Q: What does WC give for the (110) surface of Ti2TaMn3 in P4/mmm (8.4 Å film) (remark: doubtful)?
A: The N(E) within ~0.2 eV of EF is 1.050 states/eV per atom, the spin polarization near the Fermi level is -47.40 % and the maximum atom-resolved spin moment is 2.575 Bohr magnetons.

Q: What does PBEsol give for a slab model of the (11-20) surface of AgZnGa (roughly 9 Å in thickness, outermost Ag sites occupied by Au) (remark: doubtful)?
A: The N(E) within ~0.2 eV of EF is 0.285 states/eV per atom.

Task: estimate the LDA result for a (100) slab of BaMnPF in P4/nmm, #129 (d_slab = 3.9 Å).
Answer: N(E) within ~0.2 eV of EF 0.708 states/eV per atom, spin polarization near the Fermi level -53.44 % and maximum atom-resolved spin moment 3.239 Bohr magnetons

Task: estimate the LDA result for a (100) slab of UNi2P2 in I4/mmm, #139 (d_slab = 5.6 Å).
Answer: N(E) within ~0.2 eV of EF 1.564 states/eV per atom and maximum atom-resolved spin moment 1.881 Bohr magnetons

Q: What does r2SCAN give for a (100) slab of LaRhNiSnAs in P4/nmm, #129 (d_slab = 8.6 Å)?
A: The N(E) within ~0.2 eV of EF is 0.727 states/eV per atom.

Task: estimate the HSE06 result for a (100) slab of LaPtGa3 in I4mm, #107 (d_slab = 8.7 Å).
Answer: N(E) within ~0.2 eV of EF 0.485 states/eV per atom

Q: What does PBEsol give for a (010) slab of HfNb2IrO8 in Cmmm, #65 (d_slab = 10.2 Å) (remark: doubtful: the run may have ended in a false, metastable or unconverged electronic or spin state)?
A: The N(E) within ~0.2 eV of EF is 0.159 states/eV per atom.

Q: What does LDA give for a two-dimensional crystal of W2ReS4Se2 in Cm, #8 (1 ML)?
A: The N(E) within ~0.2 eV of EF is 0.605 states/eV per atom.

Q: What does HSE06 give for a slab model of the (100) surface of Co3PtNi2 (about 11 Å thick, orientation given in the ordered crystal's axes, with palladium in place of the outermost nickel) (remark: doubtful: the cells may be in different spin or electronic states, so their differences needn't come from the stated change)?
A: The N(E) within ~0.2 eV of EF is 0.258 states/eV per atom, the spin polarization near the Fermi level is -3.18 % and the maximum atom-resolved spin moment is 2.291 Bohr magnetons.

Q: What does r2SCAN give for TiRuAgAl in I-4m2?
A: The N(E) within ~0.2 eV of EF is 0.661 states/eV per atom and the average electron speed at the Fermi level is 3.560 10⁵ m/s.

Task: estimate the PBEsol result for CsReCl6 in R-3.
Answer: N(E) within ~0.2 eV of EF 0.602 states/eV per atom, spin polarization near the Fermi level 99.98 %, Hill shear modulus 4.72 GPa, Young's modulus E in the Hill approximation 12.34 GPa, second-order elastic constant C11 17.21 GPa and second-order elastic constant C12 7.66 GPa

Task: estimate the r2SCAN result for the (100) surface of YbCuAs2 in P4/nmm (3.9 Å film) (remark: doubtful).
Answer: N(E) within ~0.2 eV of EF 1.925 states/eV per atom

Q: What does HSE12 give for a slab model of the (100) surface of PtB (roughly 8 Å in thickness, outermost Pt sites occupied by Pd)?
A: The N(E) within ~0.2 eV of EF is 0.313 states/eV per atom.

Task: estimate the PBEsol result for a (11-20) slab of Zr2Ni3CuGa2 in P3m1, #156 (d_slab = 10.2 Å).
Answer: N(E) within ~0.2 eV of EF 0.756 states/eV per atom

Task: estimate the r²SCAN+SOC result for TaMoAs2 in P-3m1, #164.
Answer: N(E) within ~0.2 eV of EF 0.421 states/eV per atom and average electron speed at the Fermi level 4.440 10⁵ m/s

Task: estimate the HSE12s result for RhPt3 in R-3m, #166.
Answer: N(E) within ~0.2 eV of EF 1.123 states/eV per atom and average electron speed at the Fermi level 4.375 10⁵ m/s

Q: What does v2-sregTM give for a slab model of the (101) surface of BaMg (roughly 12 Å in thickness, outermost Ba sites occupied by La)?
A: The N(E) within ~0.2 eV of EF is 1.171 states/eV per atom.

Task: estimate the r2SCAN result for the (0001) surface of Ca2Mg4Zn in R-3m (22.2 Å film).
Answer: N(E) within ~0.2 eV of EF 0.549 states/eV per atom

Task: estimate the vdW-DF2 result for CaNi2Ga in P6_3/mmc, #194.
Answer: N(E) within ~0.2 eV of EF 0.599 states/eV per atom

Q: What does r²SCAN+rVV10 give for a (100) slab of Ti2CuH2 in I4/mmm, #139 (d_slab = 4.7 Å)?
A: The N(E) within ~0.2 eV of EF is 0.763 states/eV per atom.

Q: What does r2SCAN give for a (0001) film of V4Mo (about 9 Å thick ({111} on the underlying cubic axes), with Nb for the outermost V)?
A: The N(E) within ~0.2 eV of EF is 1.476 states/eV per atom.

Q: What does HSE06 give for Ba2Zn2SiSn in P-6m2, #187?
A: The N(E) within ~0.2 eV of EF is 0.192 states/eV per atom.

Task: estimate the HSE06 result for a (110) slab of MnNi2Ga3 in P4/mmm, #123 (d_slab = 3.9 Å).
Answer: N(E) within ~0.2 eV of EF 0.391 states/eV per atom, spin polarization near the Fermi level -27.02 % and maximum atom-resolved spin moment 4.343 Bohr magnetons

Task: estimate the HSE06 result for a (110) film of Sr2Sn2Bi (about 9 Å thick (on the ordered crystal's own axes), with In for the outermost Sn).
Answer: N(E) within ~0.2 eV of EF 0.475 states/eV per atom

Task: estimate the PBEsol result for a slab model of the (0001) surface of CrAl3 (roughly 9 Å in thickness, outermost Al sites occupied by Zn).
Answer: N(E) within ~0.2 eV of EF 0.498 states/eV per atom, spin polarization near the Fermi level -13.76 % and maximum atom-resolved spin moment 3.512 Bohr magnetons

Q: What does MS1 give for the (100) surface of SrRuIrGa2 in I-4m2 (10.6 Å film)?
A: The N(E) within ~0.2 eV of EF is 0.667 states/eV per atom.

Task: estimate the HSE06 result for a (11-20) slab of ordered Ba0.5Sr0.25Ca0.25 in R3m, #160 (d_slab = 8.3 Å) (remark: doubtful: the cells may differ in a second way, such as a distortion that only some of them made, so their differences needn't come from the stated change).
Answer: N(E) within ~0.2 eV of EF 1.205 states/eV per atom

Task: estimate the PBEsol result for a slab model of the (001) surface of CoNi2 (approx. thickness: 12 Å, orientation: {111} (parent cubic basis), substitution: Fe for outermost Ni).
Answer: N(E) within ~0.2 eV of EF 1.026 states/eV per atom, spin polarization near the Fermi level -61.98 % and maximum atom-resolved spin moment 2.652 Bohr magnetons

Q: What does PBEsol give for In2GaTe2Se in Imm2, #44?
A: The N(E) within ~0.2 eV of EF is 0.409 states/eV per atom.

Task: estimate the r2SCAN result for a (010) slab of Y2Rh2Zn in C2/c, #15 (d_slab = 10.6 Å).
Answer: N(E) within ~0.2 eV of EF 0.563 states/eV per atom

Task: estimate the r²SCAN+rVV10 result for the (11-20) surface of Ti4TaRu3Cu2 in R3m (8.7 Å film).
Answer: N(E) within ~0.2 eV of EF 0.823 states/eV per atom

Q: What does LDA give for a (100) film of CaPtAl (about 7 Å thick, with Si for the outermost Al)?
A: The N(E) within ~0.2 eV of EF is 0.395 states/eV per atom.